Calculated properties

When GaP:Mg ([Mg] = 5×10¹⁶ cm⁻³, ε = +0.6%) is calculated with effective-mass theory with HSE06 parameters and dopant level, in ionisation statistics, the freeze-out temperature is 144 K.
We ran TASK on cubic K2SnCl6 [Fm-3m] and found that its computed difference between the minimum direct gap and the fundamental gap with the TASK functional is 0.00 eV.
We ran HSE06 momentum matrix elements and transition energies on an impurity atom of calcium in the Al9Ga27N36 lattice and found that its radiative electron-capture coefficient Cn is 0.311 10⁻¹³ cm³/s.
When the (001) facet of Na2SrCaAs2 [P4/nmm] is calculated with r²SCAN+rVV10, the ionisation energy IE at the slab's level of DFT is 2.29 eV and the EA (slab functional) is 0.97 eV.
When sodium-doped SnS with a dopant concentration of 10^19 cm⁻³, grown at 400 °C and anion share 1 is calculated with VASP (PBEsol), the log₁₀(p/cm⁻³) is 19.44 and the supersaturation (μ − μ_sat) is -0.346 eV.
We ran VASP (PBEsol with hybrid band edges) on boron-doped silicon with a dopant concentration of 10^19.8 cm⁻³, grown at 650 °C under a hydrogen partial pressure of 10^−2 bar and subsequently annealed at 375 °C and found that its log₁₀(p/cm⁻³) is 19.80, its acceptor ionization energy EA is 0.0274 eV and its supersaturation (μ − μ_sat) is 0.456 eV.
We ran r²SCAN+rVV10 on TlYSe2 [R-3m] and found that its atomic volume is 29 Å^3/atom.
We ran PBE on the dimer structure with H2N–Si–NH–Si(NH)–F bonding and found that its strain plus steric repulsion energy is 0.72 eV per dimer and its ionization potential is 4.71 eV.
We ran r2SCAN on the (210) facet of ZrP2 [Pnma] and found that its specific surface energy is 1.1 J/m².
We ran VASP (PBE) on ⅔ H + ⅓ Br on Si(111) at −1.5% strain and found that its ΔE_graft is -0.245 eV per site, its ionisation potential Ip is 4.98 eV and its EA is 4.55 eV.
We ran VASP (PBE) on a 20 µm thick 3C-Al3GaN4 layer doped at 4 × 10¹⁵ cm⁻³ and found that its voltage at breakdown is 3640 V, its critical breakdown field is 2.67 MV/cm, its log10 tunnel current at BV is -9.65 A/cm² and its hole ionization threshold is 4.02 eV.
When Rb3SbTe4 [R3c] is calculated with r²SCAN+rVV10, the atomic volume is 42 Å^3/atom.
When the (001) facet of CsPt4Zn2 [P4/mmm] is calculated with PBE, the vacuum work function is 1.4 eV.
We ran Quantum ESPRESSO (PBE) on 3.7e15 cm⁻³ doped 4H-BAs of thickness 20 µm (remark: an upper limit) and found that its log10 tunnel current at BV is -20 A/cm².
We ran r2SCAN on TlAlS2 [C2/c] and found that its formation energy from the elements is -1.0 eV per atom.
When NaErCl4 [P2/c] is calculated with HSE06 (remark: 4f levels left out), the computed Eg is 6.3 eV.